{"formula": "TiTaCu", "sg": "P4/nmm", "xc": "DFT-HSE06", "D(E) averaged from about 0.4 eV below to about 0.4 eV above EF [states/eV per atom]": 0.748}